## tetragonal RuSb$_{2}$O$_{6}$ [P4$_{2}$/mnm], (001) slab
DFT (r2SCAN) results
surface energy: 0.70 J/m2